First-principles data

When a vacuum-separated Hf0.5Zr0.5O2 (111) slab containing 8 cation planes and constructed from the non-centrosymmetric orthorhombic structure (space group Pca2_1) (polar axis c, Hf and Zr in alternate planes, with 1 × (F⁻ added on the positive face and O replaced by F on the negative face) per 45 Å² cell) is calculated with r2SCAN+rVV10 (remark: not checked against measurements), the interlayer relaxation between cation layers 1 and 2 relative to the bulk (numbered from the positive polar surface) is 0.2 %, the interlayer relaxation between cation layers 2 and 3 relative to the bulk (numbered from the positive polar surface) is -0.2 %, the interlayer relaxation between cation layers 3 and 4 relative to the bulk (numbered from the positive polar surface) is -0.1 %, the interlayer relaxation between cation layers 4 and 5 relative to the bulk (numbered from the positive polar surface) is -0.1 %, the interlayer relaxation between cation layers 5 and 6 relative to the bulk (numbered from the positive polar surface) is -0.1 % and the interlayer relaxation between cation layers 6 and 7 relative to the bulk (numbered from the positive polar surface) is 0.1 %.

We ran r2SCAN+rVV10 on a slab model of the monoclinic HfO2 (110) surface (P21/c, free-standing, 4 cation layers) (bare) (remark: this method missed its lab check) and found that its expansion (+) or contraction (−) of the 1–2 cation layer spacing relative to bulk (numbering starts at the outermost layer, both faces averaged) is -21.4 % and its expansion (+) or contraction (−) of the 2–3 cation layer spacing relative to bulk (numbering starts at the outermost layer, both faces averaged) is 14.4 %.